DFT results

r²SCAN+rVV10 gives adsorbed NO on amorphous InGaZnO₄ at an OH coverage of 6.9 groups per nm² (non-dissociative adsorption, θ = 0.86 nm⁻²) (remark: not checked against measurements; one small patch, and a learned potential made the glass; the surface is metastable, as it has a lower form) an electronic adsorption energy ΔE_ads, exothermic negative of -0.43 eV.